| compound | space group | functional | result |
|---|---|---|---|
| CaTa2F11 | Ibam | DFT (r2SCAN) | plasma frequency ωp 0.40 eV; rms band velocity at the Fermi level 1.43 ×10⁵ m/s; ρλ 445 ×10⁻¹⁶ Ω m²; minimum unscreened plasma frequency 0.07 eV; maximum plasma energy ħω_p 0.60 eV; ρλ product along the best axis 212 ×10⁻¹⁶ Ω m² |
| InPt2CaGe | P4/nmm, #129 | DFT (r2SCAN) | plasma frequency ωp 5.12 eV; rms band velocity at the Fermi level 6.48 ×10⁵ m/s; ρλ 12.5 ×10⁻¹⁶ Ω m²; minimum unscreened plasma frequency 4.41 eV; maximum plasma energy ħω_p 5.44 eV; ρλ product along the best axis 10.5 ×10⁻¹⁶ Ω m² |
| Ga8Pd3La3 | Immm, #71 | DFT (r2SCAN) | plasma frequency ωp 2.73 eV; rms band velocity at the Fermi level 3.64 ×10⁵ m/s; ρλ 27.8 ×10⁻¹⁶ Ω m²; minimum unscreened plasma frequency 2.50 eV; maximum plasma energy ħω_p 3.01 eV; ρλ product along the best axis 24.7 ×10⁻¹⁶ Ω m² |
| Mg5Ba | P6/mmm, #191 | DFT (r2SCAN) | plasma frequency ωp 4.23 eV; rms band velocity at the Fermi level 6.02 ×10⁵ m/s; ρλ 17.5 ×10⁻¹⁶ Ω m²; minimum unscreened plasma frequency 3.97 eV; maximum plasma energy ħω_p 4.73 eV; ρλ product along the best axis 14.6 ×10⁻¹⁶ Ω m² |
| CuFe2Y5 | I4/mcm, #140 | DFT (r2SCAN) | plasma frequency ωp 1.74 eV; rms band velocity at the Fermi level 1.86 ×10⁵ m/s; ρλ 33.3 ×10⁻¹⁶ Ω m²; minimum unscreened plasma frequency 1.55 eV; maximum plasma energy ħω_p 1.83 eV; ρλ product along the best axis 30.5 ×10⁻¹⁶ Ω m² |
| AlCuZr2 | Amm2, #38 | DFT (r2SCAN) | plasma frequency ωp 3.70 eV; rms band velocity at the Fermi level 3.12 ×10⁵ m/s; ρλ 12.1 ×10⁻¹⁶ Ω m²; minimum unscreened plasma frequency 2.59 eV; maximum plasma energy ħω_p 4.68 eV; ρλ product along the best axis 8.44 ×10⁻¹⁶ Ω m² |
| NbZr3N | Pm-3m, #221 | DFT (r2SCAN) | plasma frequency ωp 4.72 eV; rms band velocity at the Fermi level 5.20 ×10⁵ m/s; ρλ 11.6 ×10⁻¹⁶ Ω m² |
| Sn4FeLa2 | Amm2, #38 | DFT (r2SCAN) | plasma frequency ωp 2.01 eV; rms band velocity at the Fermi level 3.06 ×10⁵ m/s; ρλ 40.5 ×10⁻¹⁶ Ω m²; minimum unscreened plasma frequency 1.35 eV; maximum plasma energy ħω_p 2.90 eV; ρλ product along the best axis 21.0 ×10⁻¹⁶ Ω m² |
| MnNaFr2As2 | Ibam, #72 | r²SCAN+rVV10 | plasma frequency ωp 1.34 eV; rms band velocity at the Fermi level 3.23 ×10⁵ m/s; ρλ 94.3 ×10⁻¹⁶ Ω m²; minimum unscreened plasma frequency 0.61 eV; maximum plasma energy ħω_p 1.96 eV; ρλ product along the best axis 46.8 ×10⁻¹⁶ Ω m² |
| InAu3Ba3 | C2/m, #12 | DFT (r2SCAN) | plasma frequency ωp 2.43 eV; rms band velocity at the Fermi level 3.58 ×10⁵ m/s; ρλ 31.8 ×10⁻¹⁶ Ω m²; minimum unscreened plasma frequency 1.93 eV; maximum plasma energy ħω_p 2.66 eV; ρλ product along the best axis 25.8 ×10⁻¹⁶ Ω m² |
| ZnAuAgSc | F-43m, #216 | DFT (r2SCAN) | plasma frequency ωp 5.80 eV; rms band velocity at the Fermi level 6.63 ×10⁵ m/s; ρλ 10.2 ×10⁻¹⁶ Ω m² |
| Zn3Ag | P-6m2, #187 | DFT (r2SCAN) | plasma frequency ωp 8.21 eV; rms band velocity at the Fermi level 13.0 ×10⁵ m/s; ρλ 9.98 ×10⁻¹⁶ Ω m²; minimum unscreened plasma frequency 8.16 eV; maximum plasma energy ħω_p 8.32 eV; ρλ product along the best axis 9.55 ×10⁻¹⁶ Ω m² |
| LaRh6GeSb3 | P-6m2 | DFT (r2SCAN) | plasma frequency ωp 3.26 eV; rms band velocity at the Fermi level 3.70 ×10⁵ m/s; ρλ 18.7 ×10⁻¹⁶ Ω m²; minimum unscreened plasma frequency 3.10 eV; maximum plasma energy ħω_p 3.34 eV; ρλ product along the best axis 18.1 ×10⁻¹⁶ Ω m² |
| SnAg3Sr2 | Cm, #8 | DFT (r2SCAN) | plasma frequency ωp 2.62 eV; rms band velocity at the Fermi level 3.84 ×10⁵ m/s; ρλ 31.8 ×10⁻¹⁶ Ω m²; minimum unscreened plasma frequency 1.89 eV; maximum plasma energy ħω_p 3.07 eV; ρλ product along the best axis 25.6 ×10⁻¹⁶ Ω m² |
| ZnIrSr2 | R3m, #160 | r²SCAN+rVV10 | plasma frequency ωp 3.87 eV; rms band velocity at the Fermi level 4.57 ×10⁵ m/s; ρλ 16.7 ×10⁻¹⁶ Ω m²; minimum unscreened plasma frequency 3.80 eV; maximum plasma energy ħω_p 3.90 eV; ρλ product along the best axis 16.3 ×10⁻¹⁶ Ω m² |
| In2Zn2Ag | P4/mbm, #127 | DFT (r2SCAN) | plasma frequency ωp 8.37 eV; rms band velocity at the Fermi level 13.3 ×10⁵ m/s; ρλ 9.59 ×10⁻¹⁶ Ω m²; minimum unscreened plasma frequency 7.62 eV; maximum plasma energy ħω_p 9.71 eV; ρλ product along the best axis 7.31 ×10⁻¹⁶ Ω m² |